{"compound": "alpha-alumina", "space_group": "R-3c", "system": "Si-on-Al substitution complexed with an Al vacancy, charge 0, spin 1, about C1 symmetry, nucleus: Al with 6 O at 1.82 to 1.99 Å, 1.94 Å from the atom with the most spin", "method": "r2SCAN on HSE06 geometries", "remark": "the isotropic part lacks core polarization", "²⁷Al isotropic hyperfine coupling constant [MHz]": -9.94, "axial hyperfine coupling constant b of ²⁷Al with A∥ = a + 2b [MHz]": 0.49}
{"compound": "2H-aluminum nitride", "system": "N antisite on the Al site, charge +3, spin 1/2, about Cs symmetry, nucleus: Al with 4 N at 1.88 to 1.90 Å, 4.6 Å from the atom with the most spin, mean of 2 alike", "method": "PBEsol on HSE06 geometries", "remark": "the isotropic part lacks core polarization", "²⁷Al isotropic hyperfine coupling constant [MHz]": 5.63, "axial hyperfine coupling constant b of ²⁷Al with A∥ = a + 2b [MHz]": 1.62}